First-principles data

## Hf3Si3N8 [R3], neutral Cu interstitial, 28-atom cell, from the pure elements
GGA-PBEsol results
E_form: 3.34 eV

## orthorhombic TaNbCN [Pmm2], neutral Ta vacancy (V_Ta) (next to 4 C and 2 N), 32-atom cell, from the pure elements
r²SCAN results
E_form: 4.36 eV

## NaCl-type thallium iodide, neutral Tl vacancy (V_Tl), 32-atom cell, I-rich
BLYP results
remark: doubtful: it includes the strain energy of another functional's geometry
E_form: 0.11 eV

## orthorhombic In3GaPAs3 [Pmm2], neutral As antisite on the In site (As_In) (site 1 of 3), 32-atom cell, from the pure elements
PET-OMat-S (machine-learned potential) results
E_form: 1.53 eV

## monoclinic titanium niobium nitride (Ti5NbN6) [C2/m], neutral interstitial C atom (C_i), 36-atom cell, from the pure elements
MACE-MPA-0 (machine-learned potential) results
E_form: 4.52 eV

## cubic ditantalum silicide (Ta2Si) [Fm-3m], neutral Si vacancy (V_Si), 24-atom cell, Si-rich
PET-OMAD-S (machine-learned potential) results
E_form: 2.40 eV

## hexagonal niobium vanadium selenide (Nb4VSe8) [P6_3/mmc], neutral Se vacancy (Vac_Se) (3-fold site), 26-atom cell, from the pure elements
GGA-PBEsol results
E_form: 3.38 eV

## Zn2SiO4 [I-42d], neutral H interstitial, 28-atom cell, from the pure elements
DFT-LDA results
remark: doubtful: it includes the strain energy of another functional's geometry
E_form: 1.44 eV

## Ga2AlAs3 [Pm], neutral Ga-on-Al antisite (site 2 of 2), 24-atom cell, from the pure elements
RPBE results
remark: doubtful: it includes the strain energy of another functional's geometry
E_form: 0.29 eV

## monoclinic Li4GeSiS6 [Cm], neutral S vacancy (V_S) (site 3 of 4), 36-atom cell, from the pure elements
GGA-PBEsol results
remark: doubtful: it includes the strain energy of another functional's geometry
E_form: 2.67 eV

## Hf2CN [R-3m], neutral N-on-C antisite, 28-atom cell, from the pure elements
GGA-PBEsol results
E_form: -1.88 eV

## rhombohedral Ba2SrP2O8 [R-3m], neutral Ba vacancy (V_Ba), 26-atom cell, from the pure elements
MACE-MPA-0 (machine-learned potential) results
E_form: 8.08 eV